Simulation summary

Task: estimate the r2SCAN+U result for CoRhNbO6 (space group P42nm).
Answer: average QTAIM charge of Co 1.59 e, average QTAIM charge of Rh 1.67 e, average QTAIM charge of Nb 2.87 e and average QTAIM charge of O -1.02 e

Task: estimate the r2SCAN+rVV10 result for Mo<sub>6</sub>CaTe<sub>6</sub> (space group P-6, #174).
Answer: average QTAIM charge of Ca 1.49 e, average QTAIM charge of Mo 0.46 e and average QTAIM charge of Te -0.71 e

Q: What does r2SCAN give for HfIrAuZn (space group I-4m2)?
A: The average QTAIM charge of Hf is 1.80 e, the average QTAIM charge of Ir is -1.19 e, the average QTAIM charge of Au is -0.89 e and the average QTAIM charge of Zn is 0.28 e.

Task: estimate the r2SCAN result for GaZn<sub>6</sub>CuBa<sub>2</sub> (space group R-3m, #166).
Answer: average QTAIM charge of Ba 1.19 e, average QTAIM charge of Cu -0.52 e, average QTAIM charge of Zn -0.21 e and average QTAIM charge of Ga -0.60 e

Task: estimate the r2SCAN result for TaNa<sub>2</sub>RbO<sub>4</sub> (space group I-42m, #121).
Answer: average QTAIM charge of Rb 0.84 e, average QTAIM charge of Na 0.88 e, average QTAIM charge of Ta 2.74 e and average QTAIM charge of O -1.34 e

Q: What does r2SCAN+rVV10 give for HfFr<sub>2</sub>S<sub>3</sub> (space group Cmcm, #63)?
A: The average QTAIM charge of Fr is 0.82 e, the average QTAIM charge of Hf is 2.16 e and the average QTAIM charge of S is -1.27 e.

Task: estimate the r2SCAN result for AuCuNbTi (space group P4mm, #99).
Answer: average QTAIM charge of Ti 1.26 e, average QTAIM charge of Nb 0.28 e, average QTAIM charge of Cu -0.38 e and average QTAIM charge of Au -1.17 e

Q: What does r2SCAN+rVV10 give for Am<sub>2</sub>CePo<sub>3</sub> (space group Immm, #71)?
A: The average QTAIM charge of Ce is 1.48 e, the average QTAIM charge of Am is 1.21 e and the average QTAIM charge of Po is -1.30 e.

Task: estimate the r2SCAN result for Y3Zn4Ga2 (space group C2/m).
Answer: average QTAIM charge of Y 1.63 e, average QTAIM charge of Zn -0.70 e and average QTAIM charge of Ga -1.04 e

Q: What does r2SCAN give for Ca3PtSn3 (space group C2/m)?
A: The average QTAIM charge of Ca is 1.38 e, the average QTAIM charge of Pt is -1.59 e and the average QTAIM charge of Sn is -0.85 e.

Q: What does r2SCAN give for AgFeLa<sub>3</sub> (space group C2/m, #12)?
A: The average QTAIM charge of La is 0.81 e, the average QTAIM charge of Fe is -1.10 e and the average QTAIM charge of Ag is -1.34 e.

Q: What does r2SCAN give for Mg<sub>2</sub>LaN<sub>2</sub> (space group P-3m1, #164)?
A: The average QTAIM charge of La is 1.28 e, the average QTAIM charge of Mg is 1.64 e and the average QTAIM charge of N is -2.28 e.

Task: estimate the r2SCAN+rVV10 result for C12H9F3N2Si (space group P-1).
Answer: average QTAIM charge of N -0.59 e, average QTAIM charge of H 0.08 e, average QTAIM charge of Si 3.25 e, average QTAIM charge of C -0.01 e and average QTAIM charge of F -0.87 e

Q: What does r2SCAN give for Mg2Au4Ga (space group C2/m)?
A: The average QTAIM charge of Mg is 1.63 e, the average QTAIM charge of Au is -0.97 e and the average QTAIM charge of Ga is 0.61 e.

Task: estimate the r2SCAN result for TlCsGe<sub>2</sub>F<sub>6</sub> (space group C2/c, #15).
Answer: average QTAIM charge of Cs 0.93 e, average QTAIM charge of Tl 0.90 e, average QTAIM charge of Ge 1.44 e and average QTAIM charge of F -0.79 e

Q: What does r2SCAN give for LaWN3 (space group Amm2)?
A: The average QTAIM charge of La is 2.01 e, the average QTAIM charge of W is 2.58 e and the average QTAIM charge of N is -1.53 e.